Simulation summary

harmonic transition-state theory on RPBE//rev-vdW-DF2 gives the reaction MoOCl4* → MoOCl3* + Cl* on Mo(321) precovered with 5.4 Al per nm² (1.11 nm² cell) (remark: may be too fast, as any rise to the separated fragments isn't counted) a log10 of the fraction of gas-phase collisions with the surface that lead to reaction at 300 °C of 0.0.
harmonic transition-state theory on rev-vdW-DF2 gives the reaction Rh(CH2CHCH2)(CO)2* → Rh(CH2CHCH2)(CO)* + CO* on Al/Rh-terminated RhAl(110) precovered with 4.0 C2H5 per nm² (surface cell area 1.01 nm²) (remark: this method missed its lab check on clean surfaces' barriers; may be too fast, as any rise to the separated fragments isn't counted) a decadic logarithm of the reactive sticking coefficient at 300 °C in the absence of blocking by the layer of 0.0.
harmonic transition-state theory on optB88-vdW//rev-vdW-DF2 gives the reaction Rh(MeCp)(chd)* → Rh(cyclo[C(CH2)CHCHCHCH])(chd)* + H* on Rh(111) precovered with 1.3 (MeCp) per nm² (1.57 nm² cell, chd: 1,3-cyclohexadiene) (remark: the same calculation in rev-vdW-DF2 missed its lab check on clean surfaces' barriers; any barrier to entering the layer is left out; may be too fast, as any rise to the separated fragments isn't counted) a decadic logarithm of the reactive sticking coefficient at 300 °C in the absence of blocking by the layer of 0.0.
harmonic transition-state theory on r2SCAN+rVV10//rev-vdW-DF2 predicts that the reaction Ir(EtCp)(cod)* → Ir(cod)* + (EtCp)* on Ir(211) precovered with 5.5 H per nm² (1.82 nm² cell, cod: 1,5-cyclooctadiene) (remark: the same calculation in rev-vdW-DF2 missed its lab check on clean surfaces' barriers; the barrier may be far too high, as the path may not begin at the reactant's lowest pose; any barrier to entering the layer is left out; DFT didn't follow the whole path; may be too fast, as any rise to the separated fragments isn't counted) has a decadic logarithm of the reactive sticking coefficient at 300 °C in the absence of blocking by the layer of 0.0.